formula, symmetry, method, lowest optical phonon frequency at Γ (imaginary shown as negative) [1/cm]
BiCuCoSn, "P3m1, trigonal", PET-OMat-S (machine-learned potential), 106.0